Computed values

## Zn2SeTe in R3m, ordered R3m structure with 12% unlike-atom pairs
Stillinger-Weber (force field) results
relative energy vs. the R3m ordering with 25% heteroatomic pairs: -0.333 meV atom⁻¹